{"compound": "SrTi4O8", "space_group": "C2/m", "method": "HSE06 hybrid DFT", "maximum absolute site-projected moment within Ti spheres [μB]": 0.67}
{"compound": "SrCaMn2O6", "space_group": "Cmmm, #65", "method": "r2SCAN+U", "unsigned quadrupole coupling constant (QCC) of Ca [MHz]": 2.78, "highest pure quadrupole resonance frequency of calcium [MHz]": 0.592, "electric field gradient Vzz at Mn [×10²¹ V/m²]": -1.33, "ηQ(Mn)": 0.22, "unsigned quadrupole coupling constant (QCC) of Mn [MHz]": 10.6, "highest pure quadrupole resonance frequency of manganese [MHz]": 3.16}
{"compound": "ErZnSn2", "space_group": "P4/nmm, #129", "method": "r2SCAN meta-GGA", "Drude plasma frequency [eV]": 5.37, "Fermi velocity vF (rms) [×10⁵ m/s]": 8.27, "ρ·λ [×10⁻¹⁶ Ω m²]": 15.1, "smallest intraband plasma frequency [eV]": 4.13, "maximum Drude plasma frequency [eV]": 5.89, "ρλ along the most favorable axis [×10⁻¹⁶ Ω m²]": 13.0}
{"compound": "Sc4GaBiN", "space_group": "Cmcm, #63", "method": "r2SCAN meta-GGA", "n(Bi 6s) per atom summed over filled states": 1.6, "barycentre of the filled part of the Bi 6s band referenced to the Fermi energy [eV]": -11.94, "n(Bi 6p) per atom summed over filled states": 3.9, "barycentre of the filled part of the Bi 6p band referenced to the Fermi energy [eV]": -3.42, "n(N 2p) per atom summed over filled states": 4.2, "barycentre of the filled part of the N 2p band referenced to the Fermi energy [eV]": -4.65}